Simulation summary

Zr₅Sb₃As in P6₃/mcm, no. 193 | r2SCAN meta-GGA | bulk resistivity at room temperature 76 micro-ohm cm
YCu4Al8 in I4/mmm | r2SCAN meta-GGA | bulk resistivity at room temperature 14 micro-ohm cm
La₃Al in Pm-3m, no. 221 | r2SCAN meta-GGA | bulk resistivity at room temperature 160 micro-ohm cm
Sc₃Zr₃IrTe₂ in P-62m, no. 189 | PBEsol + spin-orbit coupling | bulk resistivity at room temperature 91 micro-ohm cm
W2C in Pbcn | PBEsol + spin-orbit coupling | bulk resistivity at room temperature 40 micro-ohm cm; vs experiment: resistivity 76 μΩ cm (orthorhombic)
Ni₈Ge in I4/mmm, no. 139 | DFT (PBEsol) | bulk resistivity at room temperature 5 micro-ohm cm
YIrSi3 in I4mm | PBEsol + spin-orbit coupling | bulk resistivity at room temperature 27 micro-ohm cm
η-Mn₃N₂ in I4/mmm, no. 139 | DFT (PBEsol) | bulk resistivity at room temperature 62 micro-ohm cm
Ti₃NiAl₂O in Fd-3m, no. 227 | r2SCAN meta-GGA | bulk resistivity at room temperature 130 micro-ohm cm
Sr2AgIn3 in Cm | r2SCAN meta-GGA | bulk resistivity at room temperature 44 micro-ohm cm
SrNi₂Al₉ in P6/mmm, no. 191 | r2SCAN meta-GGA | bulk resistivity at room temperature 20 micro-ohm cm
ThRuSi₃ in I4mm, no. 107 | PBEsol + spin-orbit coupling | bulk resistivity at room temperature 30 micro-ohm cm
Fe3Al in Fm-3m | DFT (PBEsol) | bulk resistivity at room temperature 16 micro-ohm cm; vs experiment: resistivity 80 μΩ cm
TbPdTl in P-62m, no. 189 | r2SCAN meta-GGA | bulk resistivity at room temperature 54 micro-ohm cm
ErGa₃ in Pm-3m, no. 221 | r2SCAN meta-GGA | bulk resistivity at room temperature 15 micro-ohm cm
Mo4Ni2C in Fd-3m | r2SCAN meta-GGA | bulk resistivity at room temperature 54 micro-ohm cm